Computed values

Crystal, Space group, System, Theory, Remark, Heat of formation [eV atom⁻¹]
tetragonal HfZrSnSiO₈, I-4m2, 1:1 superlattice, DFT-r2SCAN, -, -3.0
hexagonal La₂Br₃Cl₃, P-6, 1:1 superlattice, DFT-r2SCAN, -, -2.6
Zn4S2TeSe, P-4m2, 2 + 2 superlattice, DFT-PBE, -, -0.7
HgZnSeTe, Pmm2, -, PET-OMAD-S (machine-learned potential), -, -0.3
trigonal Cs₂MgCdBr₆, P-3m1, 1:1 superlattice, PET-MAD-S 1.6+D3(BJ) (machine-learned potential), -, -1.9
InGaSeTe, -, 2D form, MACE-MPA-0+D3(BJ) (machine-learned potential), -, -0.3
tetragonal Cd₂AsH, P4/mmm, -, MACE-MPA-0 (machine-learned potential), -, 0.1
monoclinic MnCoP₄, P2/m, -, DFT-PBEsol, -, -0.6
trigonal Co₂Ni₂CuPd, P3m1, 1:1 superlattice, RPBE, doubtful: it includes the strain energy of another functional's geometry, 0.1
cubic Mo₆SiGe, F4₁32, 2:2 superlattice, PET-OMat-S (machine-learned potential), -, -0.2
hexagonal YGe₂, P6/mmm, -, DFT-PBE, doubtful: it includes the strain energy of another functional's geometry, -0.5
trigonal Cs₄PdPtC₄, P-3m1, 2:2 superlattice, DFT-PBE, -, -0.1
hexagonal TiMoSiGe, P-6m2, 2:2 superlattice, DFT-r2SCAN, -, -0.3
tetragonal MnFePtNi, P4mm, -, SevenNet-l3i5 (machine-learned potential), -, -0.1
Li3PS4, I-42m, -, WC, doubtful: it includes the strain energy of another functional's geometry, -0.9
tetragonal Al₄SbAsBi₂, P-4m2, 1:1 superlattice, DFT-PBEsol, -, 0.0
tetragonal Ba₂Sb, I4/mmm, -, DFT-PBEsol, -, -0.9
orthorhombic Li₂Al₃Ag₃, Pmmn, 2:2 superlattice, DFT-PBEsol, -, -0.2
CuPt-ordered Ga₂SbAs, -, -, DFT-r2SCAN, doubtful: it includes the strain energy of another functional's geometry, -0.3
hexagonal Ti₄P₂IBr, P-6m2, 1:1 superlattice, PW91, doubtful: it includes the strain energy of another functional's geometry, -0.8
NbMo3, R-3m, -, DFT-r2SCAN, -, -0.1
monoclinic Mo₂SSe₂Te, Pm, -, r2SCAN+D3(BJ), -, -0.7
monoclinic Cd₃ZnTe₂Se₂, Pm, -, PET-OMAD-S+D3(BJ) (machine-learned potential), -, -0.4
hexagonal HfGe, P6₃/mmc, -, PET-MAD-S 1.6 (machine-learned potential), doubtful: it relaxed to a cell whose proportions differ from the given one's by over 8%, -0.6